DFT results

α-cristobalite SiO₂(101) at a hydroxyl coverage of 4.9 nm⁻² (one OH per silanol Si), reaction O-H* + Nb(NtBu)(NEt2)3 → O-Nb(NtBu)(NEt2)2* + HNEt2 (first ligand exchange), 1.63 nm² cell by rev-vdW-DF2//r²SCAN+rVV10 (remark: r2SCAN+rVV10 missed its lab check on barriers; no saddle was found; the barrier from the intact adsorbed state is unknown) -> overall Ea (max. rise from any state to a later state, incl. desorption) 0.31 eV
N in-diffusion at Ru(101̄5) (stepped surface), the most weakly bound atom of an adsorbed layer of 9.9 N atoms/nm² (10 per cell), with the others left on the surface, from its most stable site on the surface to that up to 2.15 Å deep by BEEF-vdW on rescaled rev-vdW-DF2 geometries (remark: not checked against measurements; metastable, as a structure with two adatoms bonded lies lower; the saddle leads to a state with another adatom moved) -> zero-point-exclusive overall barrier height 1.51 eV